Crystal	Space group	System	Method	Remark	Result	measured
monoclinic palladium(II) selenate	C2/c	fluorine-on-oxygen substitution (F_O), crystallographic site 8f, atomic coordinates (0.18, 0.08, 0.78)	r2SCAN with HSE06 band edges	further charges may be stable	transition level above valence band (0/-1) 1.53 eV; transition level below conduction band (0/-1) 1.78 eV	-
tellurantimony (diantimony tritelluride)	-	iodine-on-tellurium substitution (I_Te), multiplicity 6, Wyckoff letter c, fractional position 0, 0, 0.21	DD-RSH-CAM	-	transition level above valence band (+1/0) 0.30 eV; transition level below conduction band (+1/0) 0.00 eV	-
Mg3(BO3)2	Pnnm	O vacancy, site 8h at 0.2 0.7 0.36	HSE06	-	transition level above valence band (+2/0) 3.84 eV; transition level below conduction band (+2/0) 3.42 eV; transition level above valence band (0/-1) 6.26 eV; transition level below conduction band (0/-1) 1.00 eV; transition level above valence band (-1/-2) 6.36 eV; transition level below conduction band (-1/-2) 0.91 eV	-
tetragonal zinc tetraphosphide	P4_12_12	carbon-on-phosphorus substitution (C_P), Wyckoff 8b, (x, y, z) = (0.07, 0.68, 0.8)	HSE06	-	transition level above valence band (+1/0) 0.36 eV; transition level below conduction band (+1/0) 1.19 eV; transition level above valence band (0/-1) 0.45 eV; transition level below conduction band (0/-1) 1.10 eV	-
Ge₃TeSe₂	P3m1	substitutional Tb on the Ge site, site 1a at 0 0 0	r2SCAN+rVV10 with HSE06 band edges	4f levels left out	transition level above valence band (+1/-1) 0.58 eV; transition level below conduction band (+1/-1) 0.11 eV	-
monoclinic SrMgB2O5	P2_1/c	silicon-on-boron substitution (Si_B), on the 4e position, fractional coordinates 0.36, 0.63, 0.12	HSE06	-	transition level above valence band (+1/-1) 4.55 eV; transition level below conduction band (+1/-1) 2.07 eV	-
2H-moly disulfide	-	chlorine-on-sulfur substitution next to a rhenium-on-molybdenum substitution (Cl_S–Re_Mo)	HSE06	-	transition level above valence band (+2/+1) 0.10 eV; transition level below conduction band (+2/+1) 1.34 eV; transition level above valence band (+1/0) 0.59 eV; transition level below conduction band (+1/0) 0.85 eV	-
quartz (silicon(IV) oxide)	P3_221	zirconium-on-silicon substitution next to a lithium interstitial (Zr_Si–Li_i)	r2SCAN	the host may rearrange around Zr_Si–Li_i(-1)	transition level above valence band (0/-1) 5.41 eV	-
tetragonal rutile tin(IV) oxide	-	carbon-on-oxygen substitution (C_O)	r2SCAN	C_O(+6) may not be converged; C_O(+4) may not be converged; the host may rearrange around C_O(+4); the host may rearrange around C_O(+6)	transition level above valence band (+6/+4) 0.16 eV	-
WZ aluminium arsenide	-	germanium-on-arsenic substitution (Ge_As)	r2SCAN with HSE06 band edges	-	transition level above valence band (0/-1) 0.23 eV; transition level below conduction band (0/-1) 2.17 eV	-
Sb2SeS2	Pnma	Se vacancy	r2SCAN+rVV10 with HSE06 band edges	further charges may be stable; By its imaginary polar vibration the perfect crystal would distort at 0 K, and these numbers are for the undistorted form	transition level above valence band (+2/0) 0.17 eV; transition level below conduction band (+2/0) 0.57 eV	-
InSiTe3	P-31m	interstitial H	HSE06	further charges may be stable	transition level above valence band (+1/-1) 0.85 eV; transition level below conduction band (+1/-1) 0.10 eV	-
Cd2ZnTe2Se	Cmc21	N on Te's site	DD-RSH-CAM	-	transition level above valence band (0/-1) 0.06 eV; transition level below conduction band (0/-1) 2.14 eV	-
θ-aluminum(III) oxide	C2/m	magnesium-on-aluminum substitution (Mg_Al)	r2SCAN	-	transition level above valence band (0/-1) 0.24 eV	Al2O3 (phase not stated): defect level above the valence band = 0.7 eV (for Mg, acceptor, Al site, hole emission energy, thermal annealing kinetics)
anti-CdCl2-type dicesium oxide	-	calcium-on-cesium substitution (Ca_Cs)	HSE06	-	transition level above valence band (+1/0) 1.76 eV; transition level below conduction band (+1/0) 0.50 eV	-
TiNb3O6	R-3	N on O's site, site 18f at 0.03 0.21 0.67	r2SCAN with HSE06 band edges	-	transition level above valence band (0/-1) 0.11 eV; transition level below conduction band (0/-1) 1.25 eV	-